First-principles data

FePd2Au(001) (P4/mmm) was studied in RPBE (remark: relaxed again to a c axis 9% longer than its try's), where its RPBE-calculated oxygen adsorption energy ΔE_O* equals 1.85 eV, its CO adsorption energy (RPBE) equals -0.85 eV and its DFT-RPBE adsorption energy of atomic oxygen minus that of CO equals 2.695 eV.
Within r²SCAN+D4, Bi2OS2(100) (C2/m) is found to have a γ_surf of 0.22 J m-2.
Al5Si (Cmmm) was studied in r²SCAN, where its V/N equals 15.5 Å³/atom.
RbAg3Al2 (Cmcm) was studied in r²SCAN, where its magnetization M equals 0.00 μB per atom.
Within r²SCAN, ZnMnAl4Se8 (P-4) is found to have a shear modulus G of 24 GPa and a Young modulus of 61 GPa.
Within r²SCAN+rVV10, Y4TaN5(130) (I4) (remark: perhaps lowered by a distortion) is found to have a γ_surf of 1.42 J m-2.
K3BiO3 (I-43m) was studied in HSE06+D3, where its calculated Eg^dir equals 4.10 eV, its calculated Eg^SOC equals 3.92 eV, its density ρ equals 4.31 g/cm³ and its signed distance to the hull of all other phases (positive above) equals -78 meV/atom.
CsHgBrCl2 (P4/mmm) was studied in r²SCAN+rVV10, where its V/N equals 31.0 Å³/atom.